Within r2SCAN+D4, a 2D sheet of InSiTe3 (space group #162) (1 layer) is found to have an electron affinity of 4.33 eV.

The (11-20) surface of LiLa2TaO6 (space group R-3) (8.5 Å film) was studied in HSE06 (remark: doubtful: the cells may differ in a second way, such as a distortion that only some of them made, so their differences needn't come from the stated change), where its electron affinity equals 2.05 eV.